First-principles data

- substrate-free HfO2 film with a thickness of 8 cation layers, cut parallel to the (101) plane of the polar Pca21 crystal, polar axis: c, adsorbate: O as peroxide, atoms added per face per cell: 1, cell area: 36 Å²: r2SCAN+rVV10 (remark: not checked against measurements; includes the effect of the field from its faces' net charge; it may have no barrier to the lower form; only metastable) relative energy (vs. this slab's lowest-energy structure found) 6 meV per cation